[HSE06 on r2SCAN geometries] O2 Si1, silicon recoil atom, α-quartz structure, bonded to 4 O, 180-atom cell at 0 K, kicked along [0.27 -1 0.73 -0.64], 49° from pointing at a bonded neighbour, on a line that passes 1.2 Å from the O atom 3.3 Å ahead, one trajectory after a recoil of 35.7 eV (remark: not checked against measurements): trajectory's peak potential energy above that of the defect-free crystal = 29.74 eV
[r2SCAN] Mo1 S2, molybdenum recoil atom, 2H polytype, bonded to 6 S, 150-atom cell at 0 K, at r2SCAN+rVV10's lattice, kicked along [1 -0.71 -0.29 -0.73], 24° from pointing at a bonded neighbour, on a line that passes 1.0 Å from the S atom 2.2 Å ahead, one trajectory after a recoil of 20.6 eV (remark: not checked against measurements): trajectory's peak potential energy above that of the defect-free crystal = 16.83 eV
[HSE06 on r2SCAN geometries] B1 N1, boron recoil atom, hexagonal BN structure, bonded to 3 N, 192-atom cell at 0 K, at r2SCAN+rVV10's lattice, kicked about 3° off [10-10], 59° from pointing at a bonded neighbour, on a line that passes 0.1 Å from the N atom 2.9 Å ahead, one trajectory after a recoil of 67.5 eV (remark: not checked against measurements): trajectory's peak potential energy above that of the defect-free crystal = 47.96 eV
[r2SCAN molecular dynamics] Mg1 O1 (Fm-3m, No. 225), oxygen recoil atom, bonded to 6 Mg, 184-atom cell at 0 K, kicked along [0.63 1 -0.58], 40° from pointing at a bonded neighbour, on a line that passes 0.9 Å from the Mg atom 3.5 Å ahead, one trajectory after a recoil of 81 eV: PE at 28.02 fs, referenced to the perfect lattice = 37.13 eV, PE at 41.76 fs, referenced to the perfect lattice = 48.65 eV, PE at 61.56 fs, referenced to the perfect lattice = 51.40 eV, PE at 93.65 fs, referenced to the perfect lattice = 45.46 eV, PE at 138.86 fs, referenced to the perfect lattice = 35.52 eV, PE at 209.22 fs, referenced to the perfect lattice = 28.92 eV
[PBEsol on r2SCAN geometries] Se2 W1, selenium recoil atom, 2H polytype, bonded to 3 W, 150-atom cell at 0 K, at r2SCAN+rVV10's lattice, kicked about 3° off [10-10], 65° from pointing at a bonded neighbour, on a line that passes 1.5 Å from the W atom 3.9 Å ahead, one trajectory after a recoil of 51.4 eV (remark: not checked against measurements): trajectory's peak potential energy above that of the defect-free crystal = 37.34 eV
[r2SCAN molecular dynamics] Al1 F3, fluorine recoil atom, α-AlF3 structure, bonded to 2 Al, 176-atom cell at 0 K, kicked about 3° off [10-10], 49° from pointing at a bonded neighbour, on a line that passes 0.3 Å from the F atom 5.0 Å ahead, one trajectory after a recoil of 29.7 eV: PE at 30.27 fs, referenced to the perfect lattice = 14.28 eV, PE at 45.41 fs, referenced to the perfect lattice = 20.10 eV, PE at 70.15 fs, referenced to the perfect lattice = 21.70 eV, PE at 101.1 fs, referenced to the perfect lattice = 18.14 eV, PE at 151.48 fs, referenced to the perfect lattice = 17.30 eV, PE at 226.79 fs, referenced to the perfect lattice = 13.69 eV
[r2SCAN molecular dynamics] Ga1 P1 (F-43m, No. 216), phosphorus recoil atom, bonded to 4 Ga, 144-atom cell at 0 K, kicked along [0.75 0.4 1], 54° from pointing at a bonded neighbour, on a line that passes 1.3 Å from the P atom 3.6 Å ahead, one trajectory after a recoil of 14.3 eV: PE at 3.59 fs, referenced to the perfect lattice = 0.61 eV, PE at 6.04 fs, referenced to the perfect lattice = 1.47 eV, PE at 8.59 fs, referenced to the perfect lattice = 2.46 eV, PE at 12.6 fs, referenced to the perfect lattice = 3.66 eV, PE at 18.29 fs, referenced to the perfect lattice = 4.57 eV, PE at 26.01 fs, referenced to the perfect lattice = 6.71 eV